Computed values

HSE06 hybrid DFT predicts that As on Si's site next to interstitial C in diamond cubic Si [Fd-3m] (charge 0, spin 1/2, about Cs symmetry, nucleus: Si with 4 Si at 2.35 to 2.36 Å, 3.32 Å from the atom with the most spin, mean of 2 alike) (remark: sensitive to the k-mesh; the isotropic part lacks core polarization) has a ²⁹Si isotropic hf coupling (Axx + Ayy + Azz)/3 of -32.8 MHz and a b(²⁹Si) (A∥ = a + 2b) of -4.23 MHz.